First-principles data

* amorphous 2:1:3 indium-gallium-zinc oxide, O atom (of a hydroxyl; neighbours Zn at 1.98 Å (which has 4 O), In at 2.17 Å (6 O), Zn at 2.19 Å (5 O); H at 1.013 Å; 1.01 Å from the defect) at interstitial H (charge +1; as a hydroxyl; nearest metals Zn at 2.4 Å, Zn at 2.5 Å, In at 2.5 Å, Ga at 2.7 Å and In at 2.7 Å): r2SCAN ΔSCF (remark: a learned potential made the glass; includes a lasting rearrangement of the glass; without the cell's charged background, about 0.2 eV higher per unit of positive charge) E_B(O 1s) − ⟨E_B(O 1s, defect-free film)⟩ 0.75 eV
* clean cubic TaN(100) in a distorted geometry, O atom (bonded to C, and to Ta of the surface) of intact adsorbed acetone, coverage 0.65 per nm²: RPBE ΔSCF on r2SCAN+rVV10 geometries (remark: not checked against measurements; the thin slab distorts; the surface is metastable, as it has a lower form; the slab is probably too thin, so it may be 0.4 eV off) core-level O 1s binding-energy shift (relative to O bonded to C in gaseous acetone, after adding the adsorbate-free surface's work function) -3.91 eV
* indium zinc oxide (amorphous, 5 In per 1 Zn), O atom (neighbours In at 2.07 Å (which has 5 O), In at 2.09 Å (5 O), In at 2.12 Å (5 O)), defect-free, quenched sample 7: HSE06 ΔSCF on r2SCAN geometries (remark: not checked against measurements; a learned potential made the glass) E_B(O 1s) − ⟨E_B(O 1s, defect-free film)⟩ 0.17 eV
* amorphous In-Ga-Zn oxide (In:Ga:Zn = 3:1:1), O atom (neighbours In at 2.04 Å (which has 5 O), In at 2.08 Å (6 O), In at 2.10 Å (4 O); 2.67 Å from the defect) at an O vacancy holding one H (charge -1; as H on metal; the missing O was bonded to 2 In and 2 Zn; nearest metals Zn at 1.7 Å, In at 1.9 Å, Zn at 2.2 Å, In at 2.4 Å and Zn at 3.3 Å): HSE06 ΔSCF on r2SCAN geometries (remark: not checked against measurements; a learned potential made the glass; it may ionize in a larger cell; metals trap two of the electrons, and in HSE06 such forms are almost never as stable as charge +1; without the cell's charged background, about 0.2 eV higher per unit of positive charge) E_B(O 1s) − ⟨E_B(O 1s, defect-free film)⟩ -0.57 eV
* amorphous In-Ga-Zn oxide (In:Ga:Zn = 1:1:2), O atom (of a hydroxyl; neighbours Zn at 2.00 Å (which has 4 O), Zn at 2.03 Å (4 O), Zn at 2.11 Å (4 O); H at 0.986 Å; 0.99 Å from the defect) at interstitial H (charge -1; as a hydroxyl; nearest metals Zn at 2.4 Å, Zn at 2.5 Å, Zn at 2.5 Å, Ga at 2.5 Å and Zn at 2.9 Å): r2SCAN ΔSCF (remark: a learned potential made the glass; it may ionize in a larger cell; metals trap two of the electrons, and in HSE06 such forms are almost never as stable as charge +1; without the cell's charged background, about 0.2 eV higher per unit of positive charge) E_B(O 1s) − ⟨E_B(O 1s, defect-free film)⟩ 0.67 eV
* amorphous InGaZnO4 with 6.9 OH per nm², O atom (in C2H7OSn; bonded to H and Sn; accepting an H bond from O, donating an H bond to O) of the adsorbed product of the step O-SnMe3* + H2O → O-SnMe2(OH)* + CH4 (earlier: SnMe4 binds at O-H and loses Me as CH4), coverage 0.86 per nm²: PBEsol ΔSCF on r2SCAN+rVV10 geometries (remark: not checked against measurements; one small patch, and a learned potential made the glass; the surface is metastable, as it has a lower form; the product may have lower forms) ΔBE(O 1s) vs. gas-phase H₂O (reference O bonded to 2 H) -3.82 eV
* amorphous Ga-Zn oxide (Ga:Zn = 1:5), O atom (of a hydroxyl; neighbours Ga at 1.85 Å (which has 4 O), Zn at 1.93 Å (4 O); H at 1.012 Å; 1.01 Å from the defect) at interstitial H (charge -1; as a hydroxyl; nearest metals Ga at 2.2 Å, Ga at 2.5 Å, Zn at 2.6 Å, Zn at 2.6 Å and Zn at 2.9 Å): LAK ΔSCF on r2SCAN geometries (remark: a learned potential made the glass; it may ionize in a larger cell; metals trap two of the electrons, and in HSE06 such forms are almost never as stable as charge +1; without the cell's charged background, about 0.2 eV higher per unit of positive charge) E_B(O 1s) − ⟨E_B(O 1s, defect-free film)⟩ 1.24 eV
* HfO₂/Si(001) interface, O atom (bonded to 1 H at 0.97 Å, 1 Si at 1.76 Å and 1 Hf at 2.22 Å; bonded to the added H; 0.8 Å into the amorphous HfO2 from the interface) at an O vacancy with added H (charge +3; 0.5 Å into the amorphous HfO2 from the interface) in a stack: HSE06 ΔSCF (remark: atoms' shifts narrowly missed their lab check; one small model of the interface; includes a wider rearrangement of the stack; atoms move off their sites; the passivant doesn't stay bonded at the defect) defect-induced shift in the O 1s binding energy of the same atom 4.02 eV